Crystal  Symmetry  Functional  Remark  Maximum zone-center phonon frequency (no LO-TO splitting) [cm⁻¹]
MgZn2Ge3As6  C2, No. 5  GGA-PBEsol  without LO-TO splitting  326